First-principles data

Formula  Case  Theory  Remark  avg. bond length (stretching bonds) [Å]
α-cristobalite SiO₂(101) surface with 4.9 single silanol groups per nm²  band of the Si-O stretch of O bonded to Hf and Si (one mode per cell) at the reacting site after the step O-H* + Hf(MeCp)2Me(OMe) → O-Hf(MeCp)2Me* + MeOH, 1.6 nm² cell  DFT-PBEsol  the product may have lower forms  1.610